{"compound": "bare Cu(100)", "system": "recoil ejection of Cu from the surface, kick 50° from the outward normal at a random open azimuth to the Cu atom, which has 8 Cu-Cu bonds to the surface and is outermost, 1.01 nm² cell at 0 K", "method": "r²SCAN molecular dynamics", "remark": "not checked against measurements; may be off, as the trajectory didn't conserve energy well", "estimated outward translational energy of the desorbed Cu atom after a recoil of 8.799 eV [eV]": 0.02}